First-principles data

gaseous HfCl4(OH2), name: aquatetrachlorohafnium / G0W0@ωB97X-D3(BJ)//ωB97X-D3(BJ) (remark: not checked against measurements) / binding energy of occupied level 1 (counted from the highest, with levels of like energy grouped): 11.5 eV / binding energy of occupied level 2 (counted from the highest, with levels of like energy grouped): 11.9 eV / binding energy of occupied level 3 (counted from the highest, with levels of like energy grouped): 12.1 eV / binding energy of occupied level 4 (counted from the highest, with levels of like energy grouped): 12.4 eV / binding energy of occupied level 5 (counted from the highest, with levels of like energy grouped): 12.7 eV / binding energy of occupied level 6 (counted from the highest, with levels of like energy grouped): 13.1 eV
gaseous Zr(OMe)4(NCMe), name: (acetonitrile)tetramethoxozirconium / G0W0@ωB97X-D3(BJ)//ωB97X-D3(BJ) (remark: not checked against measurements) / binding energy of occupied level 1 (counted from the highest, with levels of like energy grouped): 9.3 eV / binding energy of occupied level 2 (counted from the highest, with levels of like energy grouped): 9.5 eV / binding energy of occupied level 3 (counted from the highest, with levels of like energy grouped): 10.0 eV / binding energy of occupied level 4 (counted from the highest, with levels of like energy grouped): 10.5 eV / binding energy of occupied level 5 (counted from the highest, with levels of like energy grouped): 13.3 eV / binding energy of occupied level 6 (counted from the highest, with levels of like energy grouped): 14.0 eV
gaseous HSO2, name: hydridodioxosulfur / G0W0@ωB97X-D3(BJ)//ωB97X-D3(BJ) (remark: not checked against measurements) / binding energy of occupied level 1 (counted from the highest, with levels of like energy grouped): 10.7 eV / binding energy of occupied level 2 (counted from the highest, with levels of like energy grouped): 12.5 eV / binding energy of occupied level 3 (counted from the highest, with levels of like energy grouped): 13.1 eV / binding energy of occupied level 4 (counted from the highest, with levels of like energy grouped): 13.5 eV / binding energy of occupied level 5 (counted from the highest, with levels of like energy grouped): 13.8 eV / binding energy of occupied level 6 (counted from the highest, with levels of like energy grouped): 16.0 eV
gaseous HNO, name: nitroxyl / G0W0@ωB97X-D3(BJ)//ωB97X-D3(BJ) / binding energy of occupied level 1 (counted from the highest, with levels of like energy grouped): 10.5 eV / binding energy of occupied level 2 (counted from the highest, with levels of like energy grouped): 16.5 eV / binding energy of occupied level 3 (counted from the highest, with levels of like energy grouped): 18.8 eV
gaseous GaMe2(iBu), name: isobutyldimethylgallium / G0W0@ωB97X-D3(BJ)//ωB97X-D3(BJ) / binding energy of occupied level 1 (counted from the highest, with levels of like energy grouped): 9.2 eV
gaseous SiCl2(NCO), name: dichloro(isocyanato)silicon / G0W0@ωB97X-D3(BJ)//ωB97X-D3(BJ) (remark: not checked against measurements) / binding energy of occupied level 1 (counted from the highest, with levels of like energy grouped): 9.3 eV / binding energy of occupied level 2 (counted from the highest, with levels of like energy grouped): 11.8 eV / binding energy of occupied level 3 (counted from the highest, with levels of like energy grouped): 12.2 eV / binding energy of occupied level 4 (counted from the highest, with levels of like energy grouped): 12.3 eV / binding energy of occupied level 5 (counted from the highest, with levels of like energy grouped): 12.4 eV / binding energy of occupied level 6 (counted from the highest, with levels of like energy grouped): 12.8 eV
gaseous Se(NH2)(NHtBu), name: amido(tert-butylamido)selenium / G0W0@ωB97X-D3(BJ)//ωB97X-D3(BJ) / binding energy of occupied level 1 (counted from the highest, with levels of like energy grouped): 8.5 eV / binding energy of occupied level 2 (counted from the highest, with levels of like energy grouped): 9.1 eV / binding energy of occupied level 3 (counted from the highest, with levels of like energy grouped): 10.2 eV / binding energy of occupied level 4 (counted from the highest, with levels of like energy grouped): 11.9 eV / binding energy of occupied level 5 (counted from the highest, with levels of like energy grouped): 12.2 eV / binding energy of occupied level 6 (counted from the highest, with levels of like energy grouped): 12.6 eV
gaseous NbO(NH2)3, name: triamidooxoniobium / G0W0@ωB97X-D3(BJ)//ωB97X-D3(BJ) (remark: not checked against measurements; a structure keeps a stray imaginary mode) / binding energy of occupied level 1 (counted from the highest, with levels of like energy grouped): 9.0 eV / binding energy of occupied level 2 (counted from the highest, with levels of like energy grouped): 10.3 eV / binding energy of occupied level 3 (counted from the highest, with levels of like energy grouped): 11.6 eV / binding energy of occupied level 4 (counted from the highest, with levels of like energy grouped): 11.9 eV / binding energy of occupied level 5 (counted from the highest, with levels of like energy grouped): 13.5 eV / binding energy of occupied level 6 (counted from the highest, with levels of like energy grouped): 16.4 eV